## SSeZn₂ (P-4m2)
r2SCAN results
shear modulus: 33 GPa
Young's modulus: 85 GPa

## K3Au3As2 (R-3m)
r2SCAN+rVV10 results
shear modulus: 11.9 GPa
Young's modulus: 31.5 GPa

## LaThH4 (I41/amd)
r2SCAN results
shear modulus: 38 GPa
Young's modulus: 99 GPa

## BaV4O9 (P4/n)
r2SCAN+U results
shear modulus: 33 GPa
Young's modulus: 81 GPa